First-principles data

tetragonal AgCu₃Y₂ in P4mm, no. 99
functional: r2SCAN
Y 4d partial density of states at the Fermi level per eV per Y atom: 0.63
Cu 3d partial density of states at the Fermi level per eV per Cu atom: 0.045
Ag 4d partial density of states at the Fermi level per eV per Ag atom: 0.024

orthorhombic TiCoS₂ in Pnma, no. 62
functional: r2SCAN
Co 3d partial density of states at the Fermi level per eV per Co atom: 0.46
Ti 3d partial density of states at the Fermi level per eV per Ti atom: 0.20
S 3p partial density of states at the Fermi level per eV per S atom: 0.072

ScPt2Si3 in C2/m
functional: r2SCAN
Sc 3d partial density of states at the Fermi level per eV per Sc atom: 0.64
Pt 5d partial density of states at the Fermi level per eV per Pt atom: 0.35
Si 3p partial density of states at the Fermi level per eV per Si atom: 0.24

La3CoIn in P63/mmc
functional: r2SCAN
La 5d partial density of states at the Fermi level per eV per La atom: 0.76
La 4f partial density of states at the Fermi level per eV per La atom: 0.10
Co 3d partial density of states at the Fermi level per eV per Co atom: 0.18
In 5s partial density of states at the Fermi level per eV per In atom: 0.043
In 5p partial density of states at the Fermi level per eV per In atom: 0.34

Ti2NiRh5 in Pbam
functional: r2SCAN
Ti 3d partial density of states at the Fermi level per eV per Ti atom: 0.54
Ni 3d partial density of states at the Fermi level per eV per Ni atom: 0.70
Rh 4d partial density of states at the Fermi level per eV per Rh atom: 0.57

Ag3Sb4F24 in I-43d
functional: r2SCAN
Ag 4d partial density of states at the Fermi level per eV per Ag atom: 3.15
Sb 5s partial density of states at the Fermi level per eV per Sb atom: 0.013
Sb 5p partial density of states at the Fermi level per eV per Sb atom: 0.013
F 2p partial density of states at the Fermi level per eV per F atom: 0.086

cubic Pd₂Mg₃Sc in Fd3̄m, no. 227
functional: r2SCAN
Sc 3d partial density of states at the Fermi level per eV per Sc atom: 1.28
Pd 4d partial density of states at the Fermi level per eV per Pd atom: 0.17

rhombohedral PdAg₃F₈ in R3̄m, no. 166
functional: r2SCAN
Ag 4d partial density of states at the Fermi level per eV per Ag atom: 0.87
Pd 4d partial density of states at the Fermi level per eV per Pd atom: 0.28
F 2p partial density of states at the Fermi level per eV per F atom: 0.16

monoclinic Zn₃Ta₂Hf₄C₃ in C2/c, no. 15
functional: r2SCAN
Hf 5d partial density of states at the Fermi level per eV per Hf atom: 0.52
Ta 5d partial density of states at the Fermi level per eV per Ta atom: 0.52
Zn 3d partial density of states at the Fermi level per eV per Zn atom: 0.015
C 2p partial density of states at the Fermi level per eV per C atom: 0.078

Sc5InGa6 in Immm
functional: r2SCAN
Sc 3d partial density of states at the Fermi level per eV per Sc atom: 0.60
In 5s partial density of states at the Fermi level per eV per In atom: 0.12
In 5p partial density of states at the Fermi level per eV per In atom: 0.14
Ga 4s partial density of states at the Fermi level per eV per Ga atom: 0.035
Ga 4p partial density of states at the Fermi level per eV per Ga atom: 0.23

cubic Mg₂Na₂F₇ in Fd3̄m, no. 227
functional: r2SCAN
F 2p partial density of states at the Fermi level per eV per F atom: 1.68

CsCuCrTeSe2 in P21/m
functional: r²SCAN+rVV10
Cu 3d partial density of states at the Fermi level per eV per Cu atom: 0.27
Cr 3d partial density of states at the Fermi level per eV per Cr atom: 0.20
Te 5s partial density of states at the Fermi level per eV per Te atom: 0.009
Te 5p partial density of states at the Fermi level per eV per Te atom: 0.60
Se 4p partial density of states at the Fermi level per eV per Se atom: 0.22